* surface-bound SiI3CH3 on silicon-terminated tetragonal MoSi2(112): detailed balance with unit sticking on optB88-vdW//rev-vdW-DF2 (remark: the same calculation in rev-vdW-DF2 missed its lab check on binding energies) log10 of the desorption rate constant in s⁻¹ at 200 °C 8.5, log10 of the desorption rate constant in s⁻¹ at 300 °C 10.0, log10 of the desorption rate constant in s⁻¹ at 400 °C 10.9
* CH3C(CH3)NH* on Mo(111): detailed balance with unit sticking on r2SCAN+rVV10//rev-vdW-DF2 (remark: the same calculation in rev-vdW-DF2 missed its lab check on binding energies) log10 of the desorption rate constant in s⁻¹ at 200 °C -6.7, log10 of the desorption rate constant in s⁻¹ at 300 °C -2.4, log10 of the desorption rate constant in s⁻¹ at 400 °C 0.6
* Ru(10-15) with adsorbed BH2OC(CH3)(CHC(CH3)(O)): detailed balance with unit sticking on rev-vdW-DF2 (remark: this method missed its lab check on binding energies) log10 of the desorption rate constant in s⁻¹ at 200 °C -14.9, log10 of the desorption rate constant in s⁻¹ at 300 °C -8.9, log10 of the desorption rate constant in s⁻¹ at 400 °C -4.8